Computed values

crystal  system  theory  remark  infrared band strength per cell for out-of-plane polarisation [km/mol]
α-cristobalite SiO2(101) surface with 4.9 single silanol groups per nm²  band of the bend of OH bonded to Hf and Si (mixed with the Si-O stretch of O bonded to Hf and Si; one mode per cell) at the reacting site before the step O-HfCl(OH)2* + H2O → O-Hf(OH)3* + HCl (earlier: HfCl4 binds at O-H and loses Cl as HCl, then H2O replaces the grafted group's Cl with OH, releasing HCl (twice)), 1.6 nm² cell  r2SCAN+rVV10  not checked against measurements  4.4